At the ωB97M-V//ωB97X-D3(BJ) level, gaseous Ta(NMe2) (name: (dimethylamido)tantalum) shows a change in the anion's energy on relaxing from the neutral's geometry of -0.06 eV.
According to ωB97M-V//ωB97X-D3(BJ), gaseous iPrCp (name: isopropylcyclopentadienyl radical) has a change in the anion's energy on relaxing from the neutral's geometry of -0.19 eV.
At the ωB97M-V//ωB97X-D3(BJ) level, gaseous Ir(C2H4)2 (name: bis(ethylene)iridium) shows a change in the anion's energy on relaxing from the neutral's geometry of 0.00 eV.
According to ωB97M-V//ωB97X-D3(BJ), gaseous MeCp (name: methylcyclopentadienyl radical) has a change in the anion's energy on relaxing from the neutral's geometry of -0.19 eV.
At the ωB97M-V//ωB97X-D3(BJ) level, gaseous W(N2) (name: (dinitrogen)tungsten) (remark: a ground state's spin is unsure; spin-contaminated) shows a change in the anion's energy on relaxing from the neutral's geometry of -0.09 eV.
At the ωB97M-V//ωB97X-D3(BJ) level, gaseous Pd(OAc) (name: (acetato)palladium) (remark: lacks the spin-orbit correction) shows a change in the anion's energy on relaxing from the neutral's geometry (the anion is rearranged) of -0.58 eV.
According to ωB97M-V//ωB97X-D3(BJ), gaseous AlH (name: aluminium monohydride) (remark: more diffuse functions might bind the anion more) has a change in the anion's energy on relaxing from the neutral's geometry of -0.01 eV.
At the ωB97M-V//ωB97X-D3(BJ) level, gaseous TeOBr (name: bromooxotellurium) (remark: a ground state's spin is unsure) shows a change in the anion's energy on relaxing from the neutral's geometry of -0.19 eV.
At the ωB97M-V//ωB97X-D3(BJ) level, gaseous NiCl2(py) (name: dichloro(pyridine)nickel) shows a change in the anion's energy on relaxing from the neutral's geometry of -0.07 eV.
At the ωB97M-V//ωB97X-D3(BJ) level, gaseous MoBr(CO)4 (name: bromotetracarbonylmolybdenum) shows a change in the anion's energy on relaxing from the neutral's geometry of -0.33 eV.
According to ωB97M-V//ωB97X-D3(BJ), gaseous OsMe (name: methylosmium) (remark: a ground state's spin is unsure) has a change in the anion's energy on relaxing from the neutral's geometry of -0.02 eV.
According to ωB97M-V//ωB97X-D3(BJ), gaseous RhClBr (name: bromochlororhodium) has a change in the anion's energy on relaxing from the neutral's geometry of -0.13 eV.